Y3Te2S [P-3m1] by r2SCAN+rVV10 → calculated band gap 0.0 eV
ordered Mg0.75Zn0.25Se [P-43m, #215] by Boltzmann equation in r2SCAN → share of the lattice thermal conductivity that is tunnelling between modes at 300 K by the Boltzmann equation in r2SCAN 1.01 %, ratio of the best direction's lattice thermal conductivity to the worst's at 300 K by the Boltzmann equation in r2SCAN 1.00, lattice thermal conductivity in its worst direction at 300 K by the Boltzmann equation in r2SCAN 16.24 W/(m K), mean width of the phonons, as a share of their frequency, at 300 K by the Boltzmann equation in r2SCAN 0.77 %, mean lattice thermal conductivity in r2SCAN at 300 K 16.2 W/(m K)
NaSmMo2O8 [I-4, #82] by HSE06 hybrid DFT (remark: 4f levels left out) → calculated band gap 4.9 eV
LiZr2Rh3 [P4/mmm, #123] by r2SCAN meta-GGA → volume 16 Å³/atom